r2SCAN+rVV10 gives BaSrBiS4 [Cm] an atomic volume of 27.0 Å³/atom.
DFT (r2SCAN) gives CsNbF3 [Pm-3m, #221] a shear modulus of 25 GPa and an E of 66 GPa.
HSEsol gives cesium germanium chloride [Pm, #6] a calculated Eg of 4.67 eV.
DFT (r2SCAN) gives HgAu2O4 [I41/a] an ε_elec from r2SCAN of 7.85.